Compound; Space group; Case; Theory; Remark; Result
CaSrS₄; P2/c, #13; -; PBEsol; -; "hole effective mass (harmonic mean over directions) 0.587 m_0; isotropic shear modulus μ (Hill approximation) 18.67 GPa; VRH Young's modulus 49.50 GPa; isotropic Poisson ratio (VRH) 0.326; isotropic aggregate VP 4.921 km s⁻¹"
cuprite (Cu₂O); -; +3% uniaxial strain along [110], other dimensions held; r2SCAN; -; "average nearest-neighbor distance ⟨dNN⟩ 1.857 angstrom; shortest Cu–neighbor distance in the first coordination shell 1.855 angstrom; distance from Cu to its farthest first-shell neighbor 1.860 angstrom"
MoVN₂; Pnnm, #58; -; r2SCAN; -; formation energy -0.85 eV/atom
TaAlO₄; F-43m, #216; on the lattice of AlVO4; QSGW; -; computed Eg (direct) 8.991 eV
VNb₈; I4/mmm, #139; -; SevenNet-0 (machine-learned potential); -; "isotropic shear modulus μ (Hill approximation) 12.56 GPa; VRH Young's modulus 36.80 GPa; C11 208.0 GPa; C12 155.1 GPa; C13 158.6 GPa; C33 217.5 GPa"
MoCa₂SeO₈; I-4, #82; -; PBEsol; -; volume per atom 12.6 A^3/atom
PoTe₃Se₈; C2, #5; -; r²SCAN+D3(BJ); -; electron effective mass m* 0.15 m_0
Sn₃S₂Se₄; P-3m1, #164; +3% biaxial strain in the (0001) plane; HSE06+D3; -; "computed Eg (direct) 1.619 eV; E_strained − E_unstrained 19.11 meV atom⁻¹; avg. in-plane stress (+ = tension) 3.745 GPa"
Ba2ZrGeO6; Fm-3m; -; HSE06; -; computed bandgap energy 5.70 eV
PtRuHfSc; F-43m, #216; -; r²SCAN+rVV10; -; "average DOS within approximately ±0.2 eV of the Fermi level 0.673 states/eV per atom; average band velocity magnitude at EF 4.843 10⁵ m/s"
WY₆O₁₂; R-3, #148; -2.4% uniaxial strain along [0001]; HSE06; -; computed bandgap energy 4.66 eV
Cu₅Cd₂O₇; R3m, #160; -; SCAN+rVV10; -; average DOS within approximately ±0.4 eV of the Fermi level 0.852 states/eV per atom
Pd₃Ti₂Mg; P4/mmm, #123; -; PBEsol; -; volume per atom 15.2 A^3/atom
Mg₂Cd₂S₃Se; Pmm2, #25; -; r2SCAN; -; lowest q = 0 optical phonon frequency ν_opt (minus sign if imaginary) 46.34 cm^-1
InGeGaTe₃; I4mm, #107; -1% biaxial strain in the (100) plane; HSE06; -; volume per atom 27.7 A^3/atom
Bi₂Mg₂BaO₈; R-3, #148; -; PET-OMat-S+D3(BJ) (machine-learned potential); without LO-TO splitting; highest Γ-point phonon frequency 645 cm^-1